We ran DFT (PBEsol) on the band of the Si-O stretch of OH bonded to Ga and Si (mixed with the motion of the slab's own bonds; one mode per cell) at the reacting site after the step O-H* + GaMe3 → O-GaMe2* + CH4 on hydroxylated α-cristobalite SiO₂(101) (single silanols, 4.9 OH/nm²) (cell covering 1.6 square nanometres) (remark: such values missed their lab check in r2SCAN+rVV10; the product may have lower forms) and found that its harmonic wavenumber is 844 cm-1. When a defect pair of Si-site C and an interstitial H atom in beta-Si₃N₄ (C1-symmetric defect with net charge +1) is calculated with DFT (r2SCAN), the bond length H-N (at the defect) is 1.005 Å, the distance H···N (to the nearest acceptor that the defect's H faces) is 2.077 Å, the mean distance from C to 3 N neighbours (for the defect's C) is 1.396 Å and the net spin moment is 0 μB. When the reaction I2* → 2 I* on Al-terminated θ-CuAl2(001) is calculated with harmonic transition-state theory on optB88-vdW//rev-vdW-DF2 (remark: the same calculation in rev-vdW-DF2 missed its lab check on barriers; the path may rise further; only an estimate, as no saddle converged; a reactant or product has no intact minimum), the log10 of the backward rate constant in s⁻¹ (300 °C, per site at unit coverages) is -3.1. We ran PBE0-D3(BJ)//ωB97X-D3(BJ) on gaseous Te(CF3)2 (name: bis(trifluoromethyl)tellurium) (remark: not checked against measurements) and found that its vertical ionization energy is 9.56 eV, its adiabatic ionization energy is 9.24 eV, its vertical electron affinity is 0.36 eV, its adiabatic electron affinity is 1.23 eV and its anion vertical detachment energy is 3.06 eV. We ran hybrid DFT (HSE06) on oxygen vacancy near the interface of (0001)-oriented GaN with Al₂O₃ (interface 2 between GaN (N face, (0001̄)) and amorphous Al₂O₃, 3.2 Å into the Al₂O₃, 3 Al nearest neighbours) (remark: one site in one model) and found that its net spin moment (charge state 0) is 0.00 μB and its shortest distance across the vacancy, Al-Al (charge state 0) is 3.08 Å. We ran ωB97M-V//ωB97X-D3(BJ) on the gas-phase dissociation SiCl2(OEt)⁺ → SiCl2⁺ + OEt (remark: not checked against measurements; a structure keeps a stray imaginary mode) and found that its dissociation energy at 0 K is 5.43 eV. When the O-site N dopant in amorphous InGaZnO (In/Ga/Zn = 2/2/1) (oxygen position formerly bound to gallium (1.84 Å), zinc (2.02 Å) and indium (2.09 Å)) is calculated with HSE06 (relaxed in HSE06) (remark: a learned potential made the glass; not checked against measurements, and a related check on crystals missed; one site in one model), the effective correlation energy U is 0.59 eV. We ran DFT (r2SCAN) on a Si vacancy near the interface of SiO2 on the polar faces of 4H-SiC (model 4) (3.8 Å into the 4H-SiC from interface 2, the C face, (000-1), of 4H-SiC against SiO2, at a site bonded to 4 C) (remark: one site in one model; the same calculation in HSE06 missed its lab check) and found that its transition level above valence band of 4H-SiC (-1/-2) is 1.95 eV and its transition level above valence band of 4H-SiC (-2/-3) is 2.42 eV. When the gas-phase ion-pair formation e⁻ + TaH2F → TaH2⁺ + F⁻ + e⁻ is calculated with ωB97M-V//ωB97X-D3(BJ) (remark: not checked against measurements), the thermochemical threshold energy at 0 K is 10.91 eV. When the 6-cation-layer free-standing (101̄0) slab of hexagonal wurtzite ZnO (P63mc) (2×1 surface cell, no adsorbates) is calculated with r2SCAN+rVV10 (remark: not checked against measurements), the mean bond length of O bound to 3 cations (at the surface) is 1.89 Å, the mean Bader charge of O bound to 3 cations (at the surface) is -1.22 e, the mean bond length of O bound to 4 cations (at the surface) is 1.95 Å and the mean Bader charge of O bound to 4 cations (at the surface) is -1.25 e. When one Rh atom on a free-standing trigonal-prismatic (1H) MoTe₂ monolayer lacking one Te atom in the upper face and the Te atom directly beneath it is calculated with HSE06+rVV10 on r2SCAN+rVV10 geometries (remark: the same calculation in r2SCAN+rVV10 missed its lab check), the binding energy (at its deepest site, against the free atom, positive if bound) is 4.65 eV, the energy relative to the free atom (at the transition state for passing through) is -4.07 eV, the energy relative to an adatom on the pristine sheet (at its deepest site) is -1.85 eV and the energy relative to an adatom on the pristine sheet (at the transition state for passing through) is -1.27 eV. We ran r2SCAN+rVV10//rev-vdW-DF2 on the reaction Ti(N(CH3)2)3(NH2)(Cp)* → Ti(HN(CH3)2)(N(CH3)2)2Cp(NH)* on N/Ti-terminated TiN(100) (remark: the same calculation in rev-vdW-DF2 missed its lab check; further bonds break past the saddle) and found that its activation barrier from the adsorbed reactant is 1.49 eV.